Simulation summary

Zr3Co2PdAl3 (P-62m), (10-10) surface, 12.0 Å film
functional: r2SCAN+rVV10
surface energy γ: 2.5 J m-2

SrPdAgAs2 (P4/nmm)
functional: hybrid DFT (HSE06)
electronic density of states near the Fermi level (within about 0.2 eV): 0.235 states/eV per atom

YCuSi (P63/mmc), (11-20) surface, 8.2 Å film
functional: r2SCAN+D3(BJ)-ATM
surface energy γ: 1.9 J m-2

CuAlTiS4 (Imma), neutral sulfur vacancy (next to 1 Al, 1 Cu and 2 Ti), 28-atom cell
functional: DFT-PBEsol
electronic density of states near the Fermi level (within about 0.4 eV): 0.360 states/eV per atom

Ca2Zn3Ge (Pmc21), (010) surface, 7.7 Å film
functional: PET-OMat-S (machine-learned potential)
surface energy γ: 0.8 J m-2

FePb (P6/mmm)
functional: DFT (r2SCAN)
net spin moment: 1.3 μB/atom

stannite-type Cu2CdSnS4, gadolinium-on-cadmium substitution, 1 in 4
functional: HISS
remark: doubtful
net μ_spin per cell: 7.5 μB
maximum atom-resolved spin moment: 7.063 μB

HfTi2VN4 (P4mm), Sn substituting for Ti (site 1 of 2), 1 in 8
functional: MS-B86bl
remark: doubtful: it includes the strain energy of another functional's geometry
ΔE_sub: 5.5 eV

BaAs2P (C2/m)
functional: r2SCAN0
computed energy band gap: 1.9 eV

Zr2TaSnSe8 (Pm), sheet, 1 layer
functional: rVV10
computed energy band gap: 0.0 eV

Rh2CuAl8 (C2/m), (0 1 0) facet, 20.4 Å film
functional: HISS
vacuum work function: 4.4 eV

Cs2TaOCl5 (I4mm), neutral argon interstitial, 36-atom cell
functional: DFT (r2SCAN)
maximum change in position of a host atom: 0.927 Å